First-principles data

According to r²SCAN, Rb2SiTe3O12 (space group R-3m) has an energy above hull of 0.0 meV/atom, a cohesive energy of 4.21 eV/atom, a density of 5.34 g/cm³ and a formation energy with spin-orbit coupling of -1.584 eV/atom.